First-principles data

NbGaBa2O6 (P4/mmm), neutral oxygen monovacancy (next to 2 Ga), 30-atom simulation cell, with respect to the elemental phases by r2SCAN+D3(BJ)-ATM (remark: doubtful: it includes the strain energy of another functional's geometry) → E_form 4.79 eV
Pb2ScBa3O9 (P-3m1), neutral lead monovacancy, 30-atom simulation cell, with respect to the elemental phases by LDA (remark: doubtful: it includes the strain energy of another functional's geometry) → E_form 8.93 eV